formula; space group; case; theory; remark; result; experiment
LiMoO2; P-1; temperature: 900, bands: hse06, carriers: electrons, doping: 19; phonons at Γ and the response to a field (r²SCAN); -; "static relative permittivity supplied to AMSET 18.4; effective polar-optical-phonon (POP) energy 67 meV"; -
β-N4Si3; P63/m; bands: hse06, direction: fastest, kelvin: 600, field: 100, length: 50, height: 1.4; ensemble Monte Carlo (on r²SCAN's valleys corrected by HSE06, with an input set by hand); with an input chosen by hand; "600 K electron v_avg from x = 0 to 50 nm under an applied field of 100 kV/cm 0.73 10⁷ cm/s; Monte Carlo electron mobility along the field at 600 K 90 cm²/Vs"; -
HfPd8; I4/mmm; -; the bands' velocities (r²SCAN, with PBEsol's spin-orbit correction); -; Drude plasma frequency from r2SCAN, SOC-corrected where applicable 4.89 eV; -
I3In; Fddd; -; DFT-r2SCAN; -; bulk modulus B0 11 GPa; -
IrLi2Si3; P63/mmc; (21-30) face; DFT-r2SCAN; -; work function Φ 4.1 eV; -
BaO12Sr3Ti4; P4/mmm; -; r²SCAN+rVV10; -; ΔEf -3.5 eV/atom; -
(C2H6)(CH4)(HCl)2(PCl2F); P-1; -; r²SCAN+rVV10; -; bulk modulus B0 6 GPa; -
HfK2O6Re; P-6m2; -; r²SCAN+rVV10; -; ΔEf -2.4 eV/atom; -
NiTi2; Fd-3m; (3 1 1) face; DFT-r2SCAN; -; specific surface energy 2.2 J/m^2; -
Cs6Cu3P2; P-3m1; -; a learned potential, on a structure that the potential relaxed and DFT didn't; -; "equilibrium volume V0 from ML force field relaxation only (no DFT relaxation) 60.76 A^3/atom; MLIP formation energy (MLIP-relaxed structure, no DFT relaxation) -0.149 eV/atom; energy relative to competing phases from a machine-learning potential, on a geometry optimized with the potential but not with DFT 132 meV per atom"; -
SiTe2; I-42d; -; DFT-HSE06; -; calculated direct band gap 2.15 eV; -
MgO3V; Pnma; -; r²SCAN+U; -; bulk modulus B0 199 GPa; -
Li2SnSe2Cl2; R-3m; -; DFT-r2SCAN; -; average volume per atom 26 A^3/atom; -
Ag3P6Si3Sn2; I-43m; (2 1 1) face; r²SCAN+rVV10; may be polar; specific surface energy 1.1 J/m^2; -
HfS2; P-3m1; temperature: 300; Boltzmann equation in PET-MAD, on a structure that the potential relaxed and DFT didn't; -; "MLIP-BTE fraction of phonon thermal conductivity arising from intermode tunneling at 300 K 1.00 %; relative contribution of four-phonon processes to the scattering of heat-carrying modes at 300 K, from the Boltzmann transport equation with a machine-learned potential 13.0 %; Λ50 at 300 K (phonon BTE, MLIP) 80.3 nm; BTE-calculated a-axis lattice thermal conductivity κL at T = 300 K using a machine learning potential (MLP) 16.47 W/m·K; lattice thermal conductivity κb at 300 K from BTE calculations with an ML potential 16.47 W/m·K; κL along c at 300 K (MLIP-BTE) 0.69 W/m·K"; -
Bi4CuNb6Te10; I-43m; -; r²SCAN+rVV10; -; ΔEf -0.3 eV/atom; -
Cu2MgTiO4; P2/m; -; DFT-r2SCAN; -; "mass density 4.84 g cm⁻³; ΔE vs. competing phases 27 meV per atom; cohesive energy (E_coh) 5.38 eV/atom"; -
AsGeTe3; R-3; temperature: 600, bands: hse06, carriers: holes, doping: 19; strained cells' stresses (r²SCAN+rVV10); -; longitudinal elastic constant supplied to AMSET 50 GPa; -
DyO7P2Rb; P21/c; -; DFT-r2SCAN; -; ΔEf -2.9 eV/atom; -
BeN2W; P63mc; (10-13) face; r²SCAN+rVV10; may be polar; specific surface energy 3.3 J/m^2; -
TiSn3O8; Cmmm; temperature: 300, mass of: Ti, mass: 118.7; Boltzmann equation in r²SCAN, with Ti's mass set to 118.7; -; "off-diagonal share of the phonon thermal conductivity at 300 K from r2SCAN Boltzmann transport with one atomic species assigned a different mass 2.00 %; four-phonon contribution to the total scattering rate of heat-carrying phonons at 300 K with one element's mass modified (BTE, r2SCAN) 5.0 %; phonon mean free path at 50% cumulative lattice thermal conductivity at 300 K (BTE, r2SCAN, one element's mass changed) 50.2 nm; a-axis lattice thermal conductivity κ_lat at 300 K with mass substitution on one element (r2SCAN, phonon BTE) 20.42 W/m·K; b-direction κph at 300 K from the Peierls–Boltzmann equation at the r²SCAN level, with one element assigned a different atomic mass 20.13 W/m·K; phonon thermal conductivity in the c direction at 300 K from the BTE with r2SCAN force constants and one element assigned a different mass 27.30 W/m·K"; -
AlFe2V; P4/mmm; -; DFT-r2SCAN; the magnetic order is undecided; "maximum local magnetic moment 0.38 Bohr magnetons; saturation magnetic polarisation Js 0.00 T; spin polarization ratio at the Fermi energy (absolute value) 0.00 %; energy change from FM to the most stable non-FM ordering -1 meV per magnetic atom"; -
O3W; P63/m; -; DFT-HSE06; -; calculated bandgap 4.9 eV; O3W (P21/c): band gap 2.8 eV (n-type)
GaInSe2; R3m; -; DFT-r2SCAN; -; bulk modulus B0 20 GPa; -
Bi2Li2Na2Sr; R-3m; -; HSE06+D3; -; net spin moment 0.0 μ_B/atom; -
AgGeO5Sb; Pna21; (0 0 1) face; r²SCAN+rVV10; may be polar; specific surface energy 1.4 J/m^2; -
Lu2Sc3O7; C2/m; -; DFT-r2SCAN; -; "plasma energy (minimum over polarisation directions) 0.95 eV; Ep,mid/Ep,max of the three principal plasma energies 0.46; solar absorption efficiency of a flat surface 74 %; light transmittance τv of a layer of thickness 10 nm under daylight illumination 89 %; plasmonic figure of merit −ε′/ε″ at 633 nm 0.00; reflectance at 633 nm 15 %"; -
CoMg3O4; Pm-3m; temperature: 300; Boltzmann equation in PET-OMat, on a structure that the potential relaxed and DFT didn't; -; "MLIP-BTE ⟨κ_lat⟩ at 300 K 22.86 W/m·K; highest principal lattice thermal conductivity at 300 K from the Peierls–Boltzmann equation with a machine-learned force field 22.86 W/m·K; lattice thermal conductivity along the least conductive direction at 300 K (BTE, machine-learned potential) 22.86 W/m·K; highest-to-lowest directional ratio of lattice thermal conductivity κl at 300 K obtained by solving the BTE with a machine learning potential (MLP) 1.00; average isotopically pure lattice thermal conductivity at 300 K (BTE, machine-learning potential) 23.56 W/m·K; mean frequency-normalised phonon linewidth at 300 K from MLIP-based Boltzmann transport 1.40 %"; -
Ca7F8S16Sb8Sr; P1; -; r²SCAN+rVV10; -; "shear modulus of elasticity 11 GPa; modulus of elasticity in tension 30 GPa"; -
N2ScZr; P4/nmm; -; DFT-r2SCAN; -; "mass density 5.82 g cm⁻³; ΔE vs. competing phases 13 meV per atom; cohesive energy (E_coh) 6.92 eV/atom; D(EF) 0.22 per eV per atom"; -
InNaP; C2/m; -; DFT-r2SCAN; -; average volume per atom 25 A^3/atom; -
Ca5Sm2Rh; Cmcm; (061) surface; DFT-PBEsol; -; work function Φ 2.7 eV; -